Mo diffusion along the (10-11)[1-210] symmetric tilt grain boundary in hcp Ru by r2SCAN meta-GGA (remark: this method missed its lab check) => energy penalty for substitutional occupancy by Mo relative to its most stable state there 0.00 eV, energy of the Mo_Ru–V_Ru pair relative to the most stable Mo state there 1.98 eV